Computed values

Compound  Symmetry  Functional  Remark  ΔH_mix relative to CuNiO2 (C2/m) and AgNiO2 (C2/m) [meV per atom]
CuAg2Ni3O6  C2/m, #12  OFR2  doubtful: it includes the strain energy of another functional's geometry  36.59
Cu2AgNi3O6  C2/m  DFT-LDA  doubtful: it includes the strain energy of another functional's geometry  41.97